DFT results

RPBE predicts that Ag solute at the Cu Σ5(310)[001] STGB (fcc) (1.24 solute atoms per nm²) (remark: the same calculation in r2SCAN missed its lab check) has a segregation energy from its most stable site in bulk Cu (negative if bound) (most stable site) of -0.66 eV.